Formula & Space group & System & Theory & Remark & Result \\
\hline
Sc4Ge3 & I-43d & - & r2SCAN+rVV10 & - & elongation of the equilibrium shape 1; flatness of the equilibrium shape 1; mean surface energy of the equilibrium shape 1.64 J/m²; formation energy of a 5 nm particle -0.699 eV per atom; sphericity of the equilibrium shape 0.98; share of the equilibrium shape on {100} 15.8 % \\
(111)-oriented Sn7Fe3 surface & Im-3m & - & DFT (r2SCAN) & - & work function 4.23 eV \\
La5Ge4 & Pnma & - & DFT (r2SCAN) & the magnetic order is undecided & largest atomic moment 0.13 μB; magnetisation 0.04 T; size of the spin polarisation at Fermi level 16 % \\
La4Ba3O9 & R3 & - & G0W0 with the Bethe-Salpeter equation (from r2SCAN) & - & calculated optical gap by G0W0 and the Bethe-Salpeter equation 4.44 eV; energy of the lowest direct exciton by G0W0 and the Bethe-Salpeter equation 4.44 eV; calculated binding energy of the exciton that the optical gap counts 0.43 eV \\
(001)-oriented YB2C2 surface & P4/mbm & - & r2SCAN+rVV10 & - & surface energy 2.00 J/m² \\
Mg3TeO6 & R3 & ion: Cu, by: interstitial, directions: 1 & r2SCAN (on a learned potential's structures, which DFT didn't relax again where its forces were small, with any size correction from that potential's own relaxations) & - & migration barrier for interstitial Cu along the easiest path 0.987 eV \\
(001)-oriented Zn2PdTi3 surface & P4mm & - & DFT (r2SCAN) & - & adsorption energy of H by r2SCAN -0.72 eV \\
AgAl3As2Te2 & P-4m2 & - & hybrid DFT (HSE06) & - & complexity factor of the holes in HSE06 2.3; hole mass in HSE06, in the lightest direction 0.47 mₑ; hole mass in HSE06, in the heaviest direction 3.26 mₑ; least vertical distance from the holes' band to the next, near its edge, in HSE06 0.13 eV; assured complexity factor of the holes in HSE06 0.9; assured density-of-states mass of the holes in HSE06 0.55 mₑ \\
(001)-oriented Ti7Fe9O24 surface & P1 & on: cation & r2SCAN+U & - & adsorption energy of CO on a metal or metalloid ion -0.57 eV \\
In2CuLiSe4 & I-4 & - & r2SCAN+rVV10 & - & energy of formation -0.78 eV per atom \\
Ba4O3 & R-3m & (0001) surface & DFT (r2SCAN) & - & surface energy 0.48 J/m² \\
(311)-oriented NbTiCaSrO6 surface & F-43m & - & r2SCAN+rVV10 & - & surface energy 1.59 J/m² \\
(11-2)-oriented SnCdAg2Se3S surface & Cm & - & r2SCAN+rVV10 & - & surface energy 0.48 J/m² \\
orthorhombic TaBiO4 & - & Cr atom occupying a Bi lattice site & r2SCAN, against HSE06's band edges & - & defect's donor level, below the conduction-band bottom 2.70 eV; defect's acceptor level, above the valence-band top 3.21 eV; defect's deepest level, from the nearer band edge 1.75 eV \\
SnTi3O8 & P2/m & - & hybrid DFT (HSE06) & - & calculated least direct gap 3.50 eV; calculated band gap with spin-orbit coupling 3.50 eV; density 5.04 g/cm³; energy above competing phases 39 meV/atom \\
NiMoP & P-62m & - & DFT (r2SCAN) & - & net moment 0.00 μB per atom \\